DFT results

Th3Al2 in P4/mbm, +1.5% biaxial strain in the (001) plane; DFT (PBEsol); wavenumber of the lowest-lying optical phonon at the Brillouin zone centre (negative if imaginary) 37.08 1/cm
stannite Cu2CdSnSe4 in I-42m, -1.6% biaxial strain in the (001) plane; PET-OMAD-S (machine-learned potential); wavenumber of the lowest-lying optical phonon at the Brillouin zone centre (negative if imaginary) 45.11 1/cm
TaHfN in P4/nmm; MACE-MPA-0 (machine-learned potential); wavenumber of the lowest-lying optical phonon at the Brillouin zone centre (negative if imaginary) 56.31 1/cm
TiNbMo2 in P2/m; PET-OMAD-S (machine-learned potential); wavenumber of the lowest-lying optical phonon at the Brillouin zone centre (negative if imaginary) 155.8 1/cm
ordered GeZr0.5Ti0.5O3 in I4mm; MACE-MPA-0 (machine-learned potential); wavenumber of the lowest-lying optical phonon at the Brillouin zone centre (negative if imaginary) -161.4 1/cm
TiO2 in Fm-3m, on the lattice of HfO2; PET-MAD-S 1.6 (machine-learned potential); wavenumber of the lowest-lying optical phonon at the Brillouin zone centre (negative if imaginary) -249.3 1/cm
fluorite-type NiSi2, +3% biaxial strain in the (001) plane, other dimensions held; DFT (PBE); wavenumber of the lowest-lying optical phonon at the Brillouin zone centre (negative if imaginary) 259.9 1/cm
GeCP2H5I3 in Amm2; PET-OMAD-S (machine-learned potential) (remark: doubtful: it relaxed to a cell whose proportions differ from the given one's by over 8%); wavenumber of the lowest-lying optical phonon at the Brillouin zone centre (negative if imaginary) -688.2 1/cm